Simulation summary

DFT-PBEsol predicts that Ba$_2$ZnAsBi (Cmc2$_1$, No. 36) has a formation energy from the elements of -0.8 eV atom⁻¹.
BEEF-vdW predicts that GaAl3SbPAs2 (Imm2) (Imm2 order with 100% unlike pairs) (remark: doubtful: it includes the strain energy of another functional's geometry) has a formation energy from the elements of -0.4 eV atom⁻¹.